Simulation summary

- PbLaSbO$_{6}$ [P312]: GGA-PBEsol B$_{0}$ 125 GPa